| Compound | Symmetry | System | Functional | Remark | Result |
|---|---|---|---|---|---|
| AlN | - | Ca–C defect pair (CaAl–CN), charge -1, spin 1/2, about C3v symmetry, nucleus: Al with 4 N at 1.87 to 1.89 Å, 4.16 Å from the atom with the most spin, mean of 6 alike | r²SCAN on HSE06 geometries | the sign means little, as η is near 1 | quadrupole coupling eQVzz/h of ²⁷Al 1.43 MHz |
| α-Al2O3 | R-3c | vacancy–Ga defect pair (VAl–GaAl), charge 0, spin 3/2, about C1 symmetry, nucleus: Al with 6 O at 1.82 to 1.98 Å, 4.69 Å from the atom with the most spin, mean of 2 alike | DD-PBE0 on HSE06 geometries | a state with opposed spins is lower; the ground state is unsure | quadrupole coupling eQVzz/h of ²⁷Al 3.19 MHz; net spin on the atom (in its Voronoi cell) -0.007 electrons |